a slab model of the orthorhombic Pca21 ZrO2 (001) surface (free-standing, 6 cation layers) (polar axis: c, cell: 1×2 (53 Å²), adsorbates per cell: 2 OH⁻ on the positive face and 2 H⁺ on the negative, doping per cell: 1 Ce_Zr, dopant position: outermost cation layer of the negative face) was studied in r²SCAN on r²SCAN+rVV10 geometries (remark: the same calculation in r2SCAN+rVV10 missed its lab check), where its Ce segregation energy relative to the film centre, negative when favourable equals -0.643 eV per Ce.